Simulation summary

InZr3CN (space group P-3m1, no. 164), neutral zirconium-on-indium antisite defect, 36-atom host supercell by r2SCAN meta-GGA → mean outward NN displacement Δr around the defect -0.001 Å, maximum host-atom displacement Δr_max 0.044 Å
SnPt4Ca2Si3 (space group P-4m2, no. 115), neutral vacant silicon site (4-fold site), 30-atom host supercell by r2SCAN meta-GGA → mean outward NN displacement Δr around the defect 0.307 Å, maximum host-atom displacement Δr_max 0.372 Å
Zn2Sn3MgO6 (space group Pmm2, no. 25), neutral vacant tin site (site 1 of 2), 24-atom host supercell by HSE06+D3 → mean outward NN displacement Δr around the defect 0.332 Å, maximum host-atom displacement Δr_max 0.680 Å
In4Ga4Se5Te3 (space group Pm), neutral Te-on-Se antisite (site 2 of 5), 32-atom cell by r2SCAN+D3(BJ) → mean outward NN displacement Δr around the defect 0.068 Å, maximum host-atom displacement Δr_max 0.108 Å
RbCl2 (space group I4/mmm, no. 139), neutral vacant rubidium site, 30-atom host supercell by DFT (PBEsol) → mean outward NN displacement Δr around the defect 0.210 Å, maximum host-atom displacement Δr_max 0.256 Å
Ru2BaBP (space group I4mm, no. 107), neutral vacant barium site, 25-atom host supercell by r2SCAN meta-GGA → mean outward NN displacement Δr around the defect -0.026 Å, maximum host-atom displacement Δr_max 0.221 Å
Mg2Pt3Pd8 (space group P-1), neutral Pd vacancy (next to 2 Mg, 8 Pd and 2 Pt), 26-atom cell by r2SCAN meta-GGA → mean outward NN displacement Δr around the defect -0.035 Å, maximum host-atom displacement Δr_max 0.071 Å
ordered GaAs0.375Sb0.625 (space group Pm, no. 6), neutral vacant gallium site (site 5 of 8), 32-atom host supercell by r2SCAN meta-GGA → mean outward NN displacement Δr around the defect -0.273 Å, maximum host-atom displacement Δr_max 0.317 Å